{"compound": "RuRh4Co5", "space_group": "P4/mmm, No. 123", "method": "LDA (VWN)", "average DOS within approximately ±0.2 eV of the Fermi level [states/eV per atom]": 2.065, "spin polarization around the Fermi energy [%]": -42.59, "highest spin moment of any atom [μ_B]": 1.984}
{"compound": "VIr3", "space_group": "Pm-3m, No. 221", "method": "MGGAC", "average DOS within approximately ±0.2 eV of the Fermi level [states/eV per atom]": 0.447, "Fermi velocity averaged over the Fermi surface [10⁵ m/s]": 5.407}
{"compound": "ZrNbW4", "space_group": "F-43m, No. 216", "method": "OFR2", "average DOS within approximately ±0.2 eV of the Fermi level [states/eV per atom]": 0.482}
{"compound": "TiNiPtAl", "space_group": "F-43m, No. 216", "system": "at 8 GPa", "method": "r2SCAN meta-GGA", "average DOS within approximately ±0.2 eV of the Fermi level [states/eV per atom]": 0.766, "Fermi velocity averaged over the Fermi surface [10⁵ m/s]": 3.191}
{"compound": "LuAl2Si2", "space_group": "P-3m1, No. 164", "system": "biaxially strained by +0.8% in the (0001) plane", "method": "mBEEF", "average DOS within approximately ±0.2 eV of the Fermi level [states/eV per atom]": 0.271, "strain energy E_s [meV atom⁻¹]": 1.492, "avg. in-plane stress (+ = tension) [GPa]": 2.020}
{"compound": "WTi3N4", "space_group": "P3m1", "method": "r2SCAN meta-GGA", "average DOS within approximately ±0.2 eV of the Fermi level [states/eV per atom]": 0.652}
{"compound": "Al2B3As3Sb2", "space_group": "Imm2", "method": "r2SCAN meta-GGA", "average DOS within approximately ±0.2 eV of the Fermi level [states/eV per atom]": 0.050}
{"compound": "YSc2InN", "space_group": "P4/mmm, No. 123", "system": "uniaxial strain ∥ [110]: -0.75%", "method": "DFT-LDA", "average DOS within approximately ±0.2 eV of the Fermi level [states/eV per atom]": 0.433, "strain energy E_s [meV atom⁻¹]": 0.797, "uniaxial stress (+ tensile, − compressive) [GPa]": -1.782}
{"compound": "Zr4InSiC2", "space_group": "P-6m2, No. 187", "method": "DFT (PBEsol)", "average DOS within approximately ±0.2 eV of the Fermi level [states/eV per atom]": 0.354, "modulus of rigidity (Hill average) [GPa]": 93.86, "Hill-averaged Young's modulus [GPa]": 230.9, "single-crystal elastic constant C11 [GPa]": 266.4, "single-crystal elastic constant C12 [GPa]": 74.72, "single-crystal elastic constant C13 [GPa]": 86.28}
{"compound": "ScHfAl", "space_group": "P4/nmm, No. 129", "system": "keeping the ScHfSn lattice", "method": "SOGGA", "average DOS within approximately ±0.2 eV of the Fermi level [states/eV per atom]": 0.928}
{"compound": "ScZr2ZnCu2Al3", "space_group": "Amm2, No. 38", "method": "HSEsol", "average DOS within approximately ±0.2 eV of the Fermi level [states/eV per atom]": 0.234}
{"compound": "PdCu2Al", "space_group": "P4/mmm, No. 123", "method": "DFT-LDA", "average DOS within approximately ±0.2 eV of the Fermi level [states/eV per atom]": 0.396, "Fermi velocity averaged over the Fermi surface [10⁵ m/s]": 6.499}
{"compound": "Sc2Cd", "space_group": "Cmcm, No. 63", "method": "SOGGA", "average DOS within approximately ±0.2 eV of the Fermi level [states/eV per atom]": 1.186}
{"compound": "ScPdCuZn", "space_group": "F-43m, No. 216", "method": "r2SCAN meta-GGA", "average DOS within approximately ±0.2 eV of the Fermi level [states/eV per atom]": 0.493, "Fermi velocity averaged over the Fermi surface [10⁵ m/s]": 6.436, "ħω_p (directional average) [eV]": 6.196, "ρ × λ (directional average) [10⁻¹⁶ Ω m²]": 8.813}
{"compound": "La2InSn3Al4", "space_group": "Amm2, No. 38", "system": "keeping the La2InGa3Al4 lattice", "method": "DFT-LDA", "average DOS within approximately ±0.2 eV of the Fermi level [states/eV per atom]": 0.439}
{"compound": "HfSnSe2Te2", "space_group": "P-3m1, No. 164", "method": "r2SCAN+D3(BJ)", "average DOS within approximately ±0.2 eV of the Fermi level [states/eV per atom]": 0.136}
{"compound": "Sc2AsSe", "space_group": "P4/mmm, No. 123", "method": "mBEEF", "average DOS within approximately ±0.2 eV of the Fermi level [states/eV per atom]": 0.405, "Fermi velocity averaged over the Fermi surface [10⁵ m/s]": 6.135}
{"compound": "LaCo2Al", "space_group": "R-3m, No. 166", "system": "keeping the LaPd2Al lattice", "method": "r2SCAN meta-GGA", "average DOS within approximately ±0.2 eV of the Fermi level [states/eV per atom]": 0.633, "Fermi velocity averaged over the Fermi surface [10⁵ m/s]": 3.524, "spin polarization around the Fermi energy [%]": -12.81, "highest spin moment of any atom [μ_B]": 1.695}
{"compound": "cobalt monoboride", "space_group": "Cmcm, No. 63", "method": "HSE06 hybrid DFT", "average DOS within approximately ±0.2 eV of the Fermi level [states/eV per atom]": 0.165, "Fermi velocity averaged over the Fermi surface [10⁵ m/s]": 5.427}
{"compound": "NiAlGe", "space_group": "F-43m, No. 216", "system": "at 8 GPa", "method": "r2SCAN+SOC", "average DOS within approximately ±0.2 eV of the Fermi level [states/eV per atom]": 0.316, "Fermi velocity averaged over the Fermi surface [10⁵ m/s]": 9.376}
{"compound": "L21 ZrRu2Sn", "system": "biaxially strained by +1% in the (001) plane", "method": "DFT-LDA", "average DOS within approximately ±0.2 eV of the Fermi level [states/eV per atom]": 0.118}
{"compound": "CdAg5", "space_group": "F-43m, No. 216", "method": "DFT-LDA", "average DOS within approximately ±0.2 eV of the Fermi level [states/eV per atom]": 0.351}
{"compound": "Ca3PdAg2", "space_group": "P4/mmm, No. 123", "method": "TM", "remark": "doubtful", "average DOS within approximately ±0.2 eV of the Fermi level [states/eV per atom]": 0.516}
{"compound": "CdPt5Sb", "space_group": "P4/mmm, No. 123", "method": "HSE12", "average DOS within approximately ±0.2 eV of the Fermi level [states/eV per atom]": 0.291, "modulus of rigidity (Hill average) [GPa]": 63.90, "Hill-averaged Young's modulus [GPa]": 173.0, "single-crystal elastic constant C11 [GPa]": 247.9, "single-crystal elastic constant C12 [GPa]": 169.3, "single-crystal elastic constant C13 [GPa]": 170.5}
{"compound": "SrPt3P", "space_group": "I4mm, No. 107", "method": "rev-vdW-DF2", "average DOS within approximately ±0.2 eV of the Fermi level [states/eV per atom]": 0.693}
{"compound": "V3W5", "space_group": "P4/mmm", "method": "r2SCAN+SOC", "average DOS within approximately ±0.2 eV of the Fermi level [states/eV per atom]": 0.524}
{"compound": "V2NiPd5", "space_group": "I4/mmm, No. 139", "method": "r2SCAN meta-GGA", "remark": "doubtful", "average DOS within approximately ±0.2 eV of the Fermi level [states/eV per atom]": 0.916, "spin polarization around the Fermi energy [%]": 81.15, "highest spin moment of any atom [μ_B]": 1.788}
{"compound": "BaPdZnIn", "space_group": "R3m, No. 160", "system": "keeping the BaAuZnIn lattice", "method": "DFT (PBEsol)", "average DOS within approximately ±0.2 eV of the Fermi level [states/eV per atom]": 0.588, "Fermi velocity averaged over the Fermi surface [10⁵ m/s]": 4.569}
{"compound": "ScSnTe", "space_group": "P4/nmm", "system": "-1% biaxial strain in the (001) plane", "method": "DFT (PBEsol)", "average DOS within approximately ±0.2 eV of the Fermi level [states/eV per atom]": 0.479, "strain energy E_s [meV atom⁻¹]": 2.399, "avg. in-plane stress (+ = tension) [GPa]": -1.717}
{"compound": "Ir3Pt", "space_group": "R-3m, No. 166", "method": "MVS", "average DOS within approximately ±0.2 eV of the Fermi level [states/eV per atom]": 0.859, "Fermi velocity averaged over the Fermi surface [10⁵ m/s]": 6.046}
{"compound": "AgAuIn2", "space_group": "P4/mmm, No. 123", "system": "at 10 GPa", "method": "HSE12", "average DOS within approximately ±0.2 eV of the Fermi level [states/eV per atom]": 0.222}
{"compound": "AgPtCuAl", "space_group": "Pmmm, No. 47", "method": "LDA (VWN)", "average DOS within approximately ±0.2 eV of the Fermi level [states/eV per atom]": 0.369, "Fermi velocity averaged over the Fermi surface [10⁵ m/s]": 7.104}